DFT results

orthorhombic C7H13Cl2N in P212121, no. 19 (pressurized to 2 GPa) was studied in HSE06+D3(BJ), where its minimum optical phonon frequency ω_min at the Γ point (imaginary modes negative) equals 34.13 1/cm. Within EAM (force field), monoclinic Cu5Co3Ni6 in Cm, no. 8 is found to have a minimum optical phonon frequency ω_min at the Γ point (imaginary modes negative) of 79.86 1/cm. Within PBEsol, tetragonal YFe2Al2 in I4/mmm, no. 139 is found to have a minimum optical phonon frequency ω_min at the Γ point (imaginary modes negative) of 132.3 1/cm. Within PET-OMat-S+D3(BJ) (machine-learned potential), monoclinic C2H6Zn in P21/c, no. 14 (pressurized to 4 GPa) is found to have a minimum optical phonon frequency ω_min at the Γ point (imaginary modes negative) of 75.10 1/cm. Within PET-OMat-S (machine-learned potential), Mn2Fe4CoNi5 in Pmm2 is found to have a minimum optical phonon frequency ω_min at the Γ point (imaginary modes negative) of 49.07 1/cm. GeSi5 in P-3m1 (+1% uniaxial strain along [0001]) was studied in r2SCAN, where its minimum optical phonon frequency ω_min at the Γ point (imaginary modes negative) equals 61.19 1/cm. Within PET-OMat-S (machine-learned potential), tetragonal Cu3NbSe4 in I-42m, no. 121 is found to have a minimum optical phonon frequency ω_min at the Γ point (imaginary modes negative) of 51.01 1/cm. Within PBEsol, HfScZn4 in P63mc is found to have a minimum optical phonon frequency ω_min at the Γ point (imaginary modes negative) of 63.16 1/cm. Within BEEF-vdW, AuBe5-type UNi5 (under biaxial strain of +4.5% in the (111) plane) is found to have a minimum optical phonon frequency ω_min at the Γ point (imaginary modes negative) of 67.58 1/cm. WTa5Ti2 in P-4m2 was studied in HSE06, where its minimum optical phonon frequency ω_min at the Γ point (imaginary modes negative) equals 48.14 1/cm. tetragonal In4BiS3 in I4/mmm, no. 139 was studied in PBEsol, where its minimum optical phonon frequency ω_min at the Γ point (imaginary modes negative) equals -32.41 1/cm. Within PET-OMAD-S (machine-learned potential), ZrTa3Ga2 in Fmm2 is found to have a minimum optical phonon frequency ω_min at the Γ point (imaginary modes negative) of 80.19 1/cm.